Task: estimate the HISS result for an N vacancy near the interface of a Si₃N₄ layer on the polar faces of GaN (2.2 Å into amorphous Si₃N₄ from interface 2 (N face, (0001̄), of GaN), site bonded to 3 Si) (remark: one site in one model; a metastable level in HSE06; its rebonding leaves an atom further out short of a bond; not converged with the cell's size; the same calculation in HSE06 missed its lab check).
Answer: transition level above valence band of GaN (+2/+1) 1.49 eV

Q: What does HISS give for Ge on Ga's site with added H near the interface of Al2O3 on GaN(0001) (depth 3.5 Å in the GaN, Ga-polar (0001) face against Al₂O₃, interface 1) (remark: one site in one model; one charge is only metastable; the passivant doesn't stay bonded at the defect; its depth differs with its charge; the same calculation in HSE06 missed its lab check)?
A: The transition level above valence band of GaN (+2/+1) is 4.84 eV.

Q: What does r2SCAN meta-GGA give for an N vacancy with added 2 H near the interface of pseudomorphic Al0.25Ga0.75N on GaN(0001) (depth 1.6 Å in the GaN, Ga-polar (0001) face against Al₀.₂₅Ga₀.₇₅N, interface 1) (remark: one site in one model; one charge is only metastable; its depth differs with its charge; the same calculation in HSE06 missed its lab check)?
A: The transition level above valence band of GaN (+2/+1) is -0.78 eV.

Q: What does r2SCAN meta-GGA give for Ge on Ga's site with added H near the interface of SiO2 on the polar faces of GaN (depth 3.2 Å in the GaN, Ga-polar (0001) face against SiO₂, interface 1) (remark: one site in one model; the same calculation in HSE06 missed its lab check)?
A: The transition level above valence band of GaN (+2/+1) is 1.75 eV.